Calculated properties

Calculations on a surface Cu atom (bonded to 9 Cu, and to C of the adsorbate; 0.1 Å above the adsorbate-free surface's top heavy atom; one of 2 alike) beside intact adsorbed CoCp(CO)2 on pristine Cu(111) (at a coverage of 1.14/nm²) with r2SCAN ΔSCF on r2SCAN+rVV10 geometries (remark: its lab check passed, but had no case like this) yield a Cu 2p3/2 binding energy (referenced to the Fermi level, calibrated to one measured line) of 933.14 eV, a Cu 2p3/2 chemical shift referenced to the substrate's own Cu 2p3/2 line of 0.34 eV, a Cu 2p3/2 initial-state shift vs. the substrate line of 0.51 eV and a relaxation contribution to the Cu 2p3/2 chemical shift with respect to the substrate peak of -0.17 eV.